## AcPdH3 [Pm-3m]
DFT-r2SCAN results
volume: 12.3 Å³/atom